DFT results

interstitial H in a non-crystalline In-W-Zn mixed oxide (In:W:Zn = 3:1:2 by moles of metal), sample #6, 155 atoms by DFT (r2SCAN) (remark: a learned potential made the glass; not checked against measurements) -> mean relative energy of all O-site configurations vs. the lowest-energy structure found, charge +1 0.70 eV, σ(E) across all O sites at charge +1 0.38 eV